DFT results

- GaAlN2 in P3m1, neutral Al interstitial, 36-atom cell: PBE theoretical widest band gap in the vicinity of the Fermi level 1.268 eV, theoretical HOMO-LUMO energy gap ΔE_HL 0.243 eV